First-principles data

## La4Ni2Au5 (P2/m)
DFT (r2SCAN) results
formation energy: -0.7 eV per atom